1. wurtzite gallium(III) nitride (#186), P-Fe pair (P<sub>N</sub>–Fe<sub>Ga</sub>), charge -1, spin 2, about Cs symmetry, nucleus: Ga with 4 N at 1.90 to 1.96 Å, 3.22 Å from the atom with the most spin, mean of 2 alike: r2SCAN on HSE06 geometries (remark: the isotropic part lacks core polarization; in a test radical the isotropic part was over 25% off the all-electron value) isotropic ⁶⁹Ga hyperfine coupling a 12.2 MHz, axial ⁶⁹Ga hyperfine coupling b (A∥ = a + 2b) 0.78 MHz
2. hydrolytic cleavage of the germanium–oxygen bond of the SiGe model compound GeH<sub>2</sub>(SiH<sub>3</sub>)-OH by H2O in an aqueous medium, 3 further explicit waters, in pure water, associative path: DLPNO-CCSD(T)/CBS//B3LYP-D4 plus ωB97M-V/SMD solvation (remark: this method missed its lab check; the change with temperature is unreliable) log10 of the Eyring rate per bond in s⁻¹ (80 °C, in pure water) -6.0, log10 of the Eyring rate per bond in s⁻¹ (160 °C, in pure water) -4.0
3. dipalladium silicide (Pd<sub>2</sub>Si) (#189), K diffusion by exchange with a vacancy, on Pd's site, paired with a vacancy of Pd: r2SCAN meta-GGA (remark: this method missed its lab check) activation energy of diffusion at a fixed vacancy concentration 0.74 eV
4. 4H-carborundum (#186), F-Be pair (F<sub>C</sub>–Be<sub>Si</sub>), 4H polytype, charge 0, spin 1/2, on the hexagonal site of Si and the quasi-cubic site of C, about C1 symmetry, nucleus: Si with 4 C at 1.84 to 1.91 Å, 3.12 Å from the atom with the most spin: PBEsol on HSE06 geometries (remark: this charge is never the stable one) net spin on the atom (in its Voronoi cell) 0.016 electrons
5. a Ge dangling bond (backed by two Ge and one O) near the interface of GeO2 on Ge(001), 0.9 Å into the Ge from interface 1, total charge 0, reaction: Ge• + HF → Ge-F + H: HISS (remark: one path at one site in one model; the path dips below its end; not checked against measurements) reaction energy (final less initial state) 1.44 eV
6. homogeneous gas-phase protolytic reaction between SiHI<sub>2</sub>NH<sub>2</sub> and NH<sub>3</sub> producing SiI<sub>2</sub>(NH<sub>2</sub>)<sub>2</sub> and H<sub>2</sub>: PBE0-D3(BJ)//ωB97X-D3(BJ) reaction enthalpy at 298 K -60.7 kJ/mol
7. amorphous oxide of In and Zn in the atomic ratio 1:5, Zn atom (bonded to 5 O; 2.77 Å from the defect) at interstitial H (charge +1; as a hydroxyl; nearest metals In at 2.5 Å, Zn at 2.5 Å, Zn at 2.6 Å, Zn at 2.8 Å and Zn at 2.8 Å): HSE06 on r2SCAN geometries (remark: such values missed their lab check; a learned potential made the glass; includes a lasting rearrangement of the glass) quadrupole coupling C_Q of ⁶⁷Zn 8.3 MHz
8. a shorted capacitor of polar (Pca21) Hf0.5Zr0.5O2 (001) between Mo(110) electrodes, 8 cation planes thick, ordered alloy, bcc Mo strained to fit the film, abrupt single-domain model, polarization counted from cubic fluorite, with Ta in place of the metal of the electrode's first plane at its top interface, polarized toward the top interface, at the interface that the polarization points toward: r2SCAN+rVV10 (remark: not checked against measurements; the film reconstructed here) areal density of contacts from the film's Hf to the electrode's Ta 15.1 per nm², shortest length of contacts from the film's Hf to the electrode's Ta 2.93 Å, mean length of contacts from the film's Hf to the electrode's Ta 3.37 Å